DFT results

When the Zr-Ru-Rh compound Zr₃RuRh₂ (P3̄m1) is calculated with r²SCAN, the ΔHf is -0.76 eV atom⁻¹.
When MgGaAlS3Se (Cm) is calculated with GGA-PBEsol, the ΔHf is -0.99 eV atom⁻¹.
We ran r2SCAN+SOC on the lanthanum gallium silicide La₂GaSi₃ (Fmmm) and found that its ΔHf is -0.73 eV atom⁻¹.
When Sc₆Sb₅Se (C2/m) is calculated with r2SCAN+D3(BJ)-ATM, the ΔHf is -1.28 eV atom⁻¹.
When Y2FeAl6 (Fm-3m) is calculated with DFT-LDA (remark: doubtful: it includes the strain energy of another functional's geometry), the ΔHf is -0.48 eV atom⁻¹.
We ran MS0 on the Ca-Pt-Al compound CaPtAl₂ (R3m) (remark: doubtful: it includes the strain energy of another functional's geometry) and found that its ΔHf is -0.82 eV atom⁻¹.
When the calcium rhodium cobalt phosphide CaRhCoP₂ (I4̄m2) is calculated with optPBE-vdW (remark: doubtful: it includes the strain energy of another functional's geometry), the ΔHf is -0.84 eV atom⁻¹.
When the Ba-Sc-Zn compound BaScZn₂ (P4/mmm) is calculated with optB88-vdW (remark: doubtful: it includes the strain energy of another functional's geometry), the ΔHf is -0.23 eV atom⁻¹.